crystal, case, method, "nearest-neighbour Mn–S distance, charge state 0 [Å]", off-center displacement of Mn (charge state 0) [Å], "nearest-neighbour Mn–S distance, charge state -1 [Å]", off-center displacement of Mn (charge state -1) [Å], "nearest-neighbour Mn–S distance, charge state -2 [Å]", off-center displacement of Mn (charge state -2) [Å]
2H-WS2, manganese incorporated on the tungsten sublattice, DD-RSH-CAM, 2.35, 0.06, 2.46, 0.01, 2.33, 0.20